DFT results

alpha-cristobalite SiO2 (101) surface, single silanol coverage 4.9 /nm², reaction O-MoOCl3* + H2S → O-MoOCl2(SH)* + HCl (co-reactant's ligand exchange; following O-H* + MoOCl4 → O-MoOCl3* + HCl; the grafted Mo is bonded to one O of the surface), lateral cell area of 1.63 nm²
functional: HSE06-D3(BJ)//r²SCAN+rVV10
remark: not checked against measurements
adsorption energy before reaction (negative if bound): -0.49 eV
reaction energy from separated reactants to separated products: 0.17 eV
reaction energy at the most stable site found, from separated reactants to separated products: 0.12 eV
reaction energy excluding product desorption (separated reactants to adsorbed products): -0.11 eV
desorption energy of the volatile product: 0.28 eV

clean strained-Si (001) surface (2×1, +3.0% in-plane strain), reaction SiH2Cl2(g) → SiHCl2* + H* (dissociative adsorption) at the two atoms of one dimer (bare Si and bare Si), lateral cell area of 2.51 nm²
functional: HSE06-D3(BJ)//r²SCAN+rVV10
remark: not checked against measurements
adsorption energy before reaction (negative if bound): -0.60 eV
reaction energy from separated reactants to product: -2.54 eV

clean, fully strained Si0.5Ge0.5(001)-2×1, lattice-matched in plane to Si (strain −2.0%), reaction AsH3(g) → AsH2* + H* (dissociative adsorption) at the two atoms of one dimer (bare Si and bare Si), lateral cell area of 2.36 nm²
functional: RPBE//r²SCAN+rVV10
remark: not checked against measurements; one random arrangement of the alloy
adsorption energy before reaction (negative if bound): -0.43 eV
reaction energy from separated reactants to product: -1.73 eV